HSE06 gives the Hf_Al-Hf_Al complex in AlN (aluminum nitride) (charge 0, spin 1, about Cs symmetry, nucleus: N with 3 Al at 1.84 to 1.88 Å and 1 Hf at 2.05 Å, 2.05 Å from the atom with the most spin, mean of 2 alike) (remark: the ground state is unsure) an isotropic ¹⁴N hyperfine coupling a of 4.52 MHz, an axial ¹⁴N hyperfine coupling b (A∥ = a + 2b) of 0.98 MHz, a quadrupole coupling eQVzz/h of ¹⁴N of -1.08 MHz, a field-gradient asymmetry η of 0.59, a net spin on the atom (in its Voronoi cell) of 0.065 electrons and a net s spin on the atom (in its PAW sphere) of 0.003 electrons. HSE06 predicts that Cr on Ga's site in wurtzite GaN (space group P63mc) (charge -1, spin 2, about C3v symmetry, nucleus: N with 3 Ga at 1.92 Å and 1 Cr at 2.02 Å, 2.02 Å from the atom with the most spin) has an isotropic ¹⁴N hyperfine coupling a of -3.09 MHz, an axial ¹⁴N hyperfine coupling b (A∥ = a + 2b) of -0.32 MHz, a quadrupole coupling eQVzz/h of ¹⁴N of -1.12 MHz, a field-gradient asymmetry η of 0.00, a net spin on the atom (in its Voronoi cell) of 0.027 electrons and a net s spin on the atom (in its PAW sphere) of -0.005 electrons.